Calculated properties

Within r2SCAN meta-GGA, Li<sub>2</sub>VPN<sub>4</sub> (space group I-4) is found to have a ΔE<sub>hull</sub> of 40 meV per atom, a cohesive energy of 4.75 eV/atom and a mass per unit volume of 3.03 g/cm³. Tl<sub>4</sub>TeSe<sub>5</sub> (space group I4/m) was studied in r2SCAN+rVV10, where its 400–700 nm absorption cross section per volume of a sphere in water in the small-particle limit equals 19 μm²/μm³ and its 700–1350 nm absorption cross section per volume of a sphere in water in the small-particle limit equals 3.8 μm²/μm³. Within r2SCAN meta-GGA, Nd<sub>3</sub>Tl (space group Pm-3m) is found to have a Nd site magnetic moment without 4f moments of 0.28 Bohr magnetons and a Tl site magnetic moment without 4f moments of -0.04 Bohr magnetons. Within r2SCAN meta-GGA, Ag6SnBi (space group P-6m2) is found to have a ΔH<sub>f</sub> of 0.06 eV/atom.